{"formula": "non-crystalline HfO2 with 6.7 surface OH groups per square nanometer", "case": "HfI4 adsorbed on a full inhibitor layer of aniline (bound by aniline + OH* → C6H6N* + H2O; 4.2 per nm²), less one molecule per cell,, cell footprint 1.19 nm², gas pressure set to 10 Pa", "xc": "transition-state theory on ωB97M-V//r2SCAN+rVV10", "remark": "not checked against measurements; one patch of a glass that a learned potential made; with estimated vibrations", "common logarithm of the fraction of sites occupied by the intact molecule at equilibrium at 250 °C, disregarding reactions": -6.2}
{"formula": "reaction cyclo[C(CH2CH3)CH2CH2CHCH]* → EtCpH* + H* on Ru(0001)", "case": "EtCpH: 1-ethylcyclopentadiene", "xc": "RPBE//rev-vdW-DF2", "remark": "not checked against measurements", "ΔE of reaction with adsorbates at infinite separation [eV]": -0.34}
{"formula": "the gas-phase dissociation ReO2(OH)⁺ → ReO2 + OH⁺", "xc": "ωB97M-V//ωB97X-D3(BJ)", "remark": "not checked against measurements", "E_diss at 0 K [eV]": 8.64}
{"formula": "the reaction NH2* → NH* + H* on Si-terminated tetragonal MoSi2(112) precovered with 16.9 Si per nm²", "case": "1.24 nm² cell", "xc": "optB88-vdW//rev-vdW-DF2", "remark": "the same calculation in rev-vdW-DF2 missed its lab check on clean surfaces' barriers; the layer has a lower arrangement that the search missed; the surface itself rearranges; the layer rearranges into a lower form than its reference", "difference in gas-referenced transition-state energy between the covered and clean surfaces (covered − clean) [eV]": -0.53}
{"formula": "gaseous Ru(CO)2(PF3)", "case": "name: dicarbonyl(trifluorophosphine)ruthenium", "xc": "binary-encounter-Bethe (BEB) theory on Hartree-Fock orbitals with an ωB97M-V threshold", "remark": "not checked against measurements; Hartree-Fock's electronic state may differ from DFT's", "electron-impact total ionization cross section (TICS) at 50 eV [Å²]": 13.4, "electron-impact total ionization cross section (TICS) at 70 eV [Å²]": 15.1, "electron-impact total ionization cross section (TICS) at 100 eV [Å²]": 15.6, "electron-impact total ionization cross section (TICS) at 200 eV [Å²]": 13.6, "electron-impact total ionization cross section (TICS) at 500 eV [Å²]": 8.63, "electron-impact total ionization cross section (TICS) at 1000 eV [Å²]": 5.41}
{"formula": "thermal ALD of TiSi2 on Si-terminated C54-TiSi2(111) from Ti(CH3)2Cp2, then SiH3CH3", "case": "doses: 10 Pa for 2 s then 100 Pa for 10 s, with 5 s purges", "xc": "a mean-field microkinetic model on optB88-vdW//rev-vdW-DF2 (worse than guessing on published processes)", "remark": "this model missed its lab check; the model has no sink for the precursor's carbon, so any that stays limits growth; saturation is unsure, as dense layers rebuild the surface; no growth of TiSi2, with solid SiC favoured; that may be false, as this functional puts deposition too far uphill", "net Si deposition per ALD cycle at 100 °C [atoms/nm²]": 0.00, "net Ti deposition per ALD cycle at 100 °C [atoms/nm²]": 0.00, "net Si deposition per ALD cycle at 300 °C [atoms/nm²]": 0.00, "net Ti deposition per ALD cycle at 300 °C [atoms/nm²]": 0.00}
{"formula": "octafluorocyclobutane adsorbed on Si0.5Ge0.5(100)-(2×1), with one Cl on each dimer atom", "case": "coverage 0.82 per nm², intact", "xc": "rev-vdW-DF2//r2SCAN+rVV10", "remark": "not checked against measurements; one random arrangement of the alloy", "ΔE_ads (negative means binding) [eV]": -0.19}
{"formula": "amorphous SiO2 with 1.4 free OH per nm²", "case": "one impact of a neutral 50 eV Ar atom, incident at 75° from the normal, on a line that passes 1.57 Å from O 0.6 Å below the top and 1.87 Å from O 0.4 Å below the top, slab at 0 K", "xc": "r2SCAN molecular dynamics", "remark": "one trajectory, not a mean; a learned potential made the glass", "final kinetic energy of the remaining atoms after 188 fs [eV]": 4.61, "ΔE_pot(t_end = 188 fs) [eV]": 3.89, "cumulative energy removed by heat-bath damping at the end of the run (t = 188 fs) [eV]": 1.97}